Calculated properties

When Si3N4 (amorphous) is measured, the electron affinity is 2.1 eV.
Q: What does rVV10 give for beta-trisilicon tetranitride(0001) (7.3 Å slab)?
A: The electron affinity (EA) is 4.02 eV.

Task: estimate the GGA-PBE result for the (11-20) surface of Cd2AsBr (P3m1) (4.2 Å film).
Answer: electron affinity (EA) 4.11 eV

Q: What does GGA-PBEsol give for the (0001) surface of ilmenite-type LiTaO3 (R-3) (4.8 Å film)?
A: The electron affinity (EA) is 2.24 eV.

When Ta2O5 (phase not stated) is measured, the electron affinity is 3.2 eV.
Task: estimate the HSE06@PBE result for a (010)-oriented surface of Ta2O5 (tantalum(V) oxide) (Cmmm, #65) (19.5 Å slab).
Answer: electron affinity (EA) 3.99 eV

In the lab, the (110) surface of InP (F-43m) shows an electron affinity of 4.38 eV (single crystal, (110) face, photoelectric threshold minus gap).
Q: What does WC give for zinc blende indium monophosphide(110) (10.4 Å slab)?
A: The electron affinity (EA) is 4.20 eV.

Task: estimate the B3LYP result for O6Sr2TiZr(100) (I4/m, #87) (5.6 Å slab).
Answer: electron affinity (EA) 1.17 eV

Task: estimate the DFT-LDA result for the (010) surface of K2PdO2 (Immm) (10.5 Å film).
Answer: electron affinity (EA) 2.21 eV

Task: estimate the PBE+D3(BJ) result for an atomically thin sheet of Cd2ClI3 (R-3m, #166) (number of layers: 3).
Answer: electron affinity (EA) 4.27 eV

Task: estimate the GGA-PBEsol result for a (001)-oriented surface of sanmartinite (zinc tungsten oxide) (5.0 Å slab).
Answer: electron affinity (EA) 3.90 eV

Q: What does GGA-PBEsol give for the (11-20) surface of K5Cl3Br2 (R-3m) (9.0 Å film)?
A: The electron affinity (EA) is 1.54 eV.

Q: What does GGA-PBE give for a (001) film of CsCl (about 11 Å thick)?
A: The electron affinity (EA) is 1.16 eV.

Q: What does HSE06@PBE give for NaNbS2(10-10) (P63/mmc, #194) (5.9 Å slab)?
A: The electron affinity (EA) is 3.74 eV.

Task: estimate the RPBE result for the (11-20) surface of Li2AuAlAs2 (R3m) (6.4 Å film).
Answer: electron affinity (EA) 3.97 eV

Q: What does GGA-PBE give for monoclinic aluminum orthoniobate(100) (C2/m, #12) (5.8 Å slab)?
A: The electron affinity (EA) is 4.04 eV.

Q: What does PBE0@PBE give for the (110) surface of ZrSiO4 (I41/amd) (9.4 Å film)?
A: The electron affinity (EA) is 2.38 eV.

Task: estimate the GGA-PBEsol result for a (001)-oriented surface of AlPO4 (aluminum orthophosphate) (P21, #4) (4.5 Å slab).
Answer: electron affinity (EA) 2.68 eV

Task: estimate the HSE06 hybrid DFT result for an atomically thin sheet of PtSSe5Sn2 (Cm, #8) (1-layer slab) (remark: doubtful).
Answer: electron affinity (EA) 4.35 eV

Q: What does GGA-PBE give for AlN2Sc(110) (P4/mmm, #123) (4.3 Å slab)?
A: The electron affinity (EA) is 2.50 eV.

Q: What does GGA-PBEsol give for SSeTeZn3(11-20) (P3m1, #156) (6.0 Å slab)?
A: The electron affinity (EA) is 3.75 eV.

Q: What does PBE0@PBE give for wurtzite GeSi(10-10) (10.3 Å film with H-terminated surfaces)?
A: The electron affinity (EA) is 3.03 eV.

Experimentally, GaP (F-43m) has an electron affinity of 4 eV (300 K).
Q: What does PBE+D3 give for 2H-gallium monophosphide(11-20) (5.8 Å slab)?
A: The electron affinity (EA) is 4.50 eV.

Task: estimate the GGA-PBE result for Al3As2Ga2P3(11-20) (R3m, #160) (5.9 Å slab).
Answer: electron affinity (EA) 4.98 eV

In experiments on Ga2O3 (β), the electron affinity is 4 eV (bulk).
Task: estimate the DFT-LDA result for α-gallia(0001) (6.8 Å slab).
Answer: electron affinity (EA) 4.64 eV

In experiments on HfO2 (phase not stated), the electron affinity is 2.7 eV.
Task: estimate the GGA-PBEsol result for rutile hafnium dioxide(001) (6.4 Å slab).
Answer: electron affinity (EA) 2.30 eV

Experimentally, SiO2 (phase not stated) has an electron affinity of 0.9 eV.
Q: What does PW91 give for a (010)-oriented surface of SiO2 (silicon(IV) oxide) (Pna21, #33) (10.7 Å slab)?
A: The electron affinity (EA) is 4.40 eV.

Q: What does LAK give for Cd2S3Se2Zn3(11-20) (R3m, #160) (5.9 Å slab)?
A: The electron affinity (EA) is 3.51 eV.

Task: estimate the optB86b-vdW result for an atomically thin sheet of GeSe (germanium(II) selenide).
Answer: electron affinity (EA) 3.45 eV

Q: What does r2SCAN meta-GGA give for an atomically thin sheet of PtS2 (platinum disulphide) (P-3m1, #164) (number of layers: 3)?
A: The electron affinity (EA) is 4.91 eV.

Task: estimate the GGA-PBEsol result for a (100)-oriented surface of NaZnSb (sodium zinc antimonide) (P4/nmm, #129) (4.4 Å slab).
Answer: electron affinity (EA) 2.96 eV

Task: estimate the GGA-PBEsol result for a thin (100)-oriented layer of GaInO3 (thickness ≈ 13 Å, indices referred to the ordered cell).
Answer: electron affinity (EA) 4.93 eV

Q: What does rev-vdW-DF2 give for a sheet of CdCl2-type CoCl2 (R-3m) (3 layers) (remark: doubtful: the run may have ended in a false, metastable or unconverged electronic or spin state)?
A: The electron affinity (EA) is 6.30 eV.

Task: estimate the PBE+D3 result for a sheet of Sn4S7Se (Cm) (1 layer) (remark: doubtful).
Answer: electron affinity (EA) 5.55 eV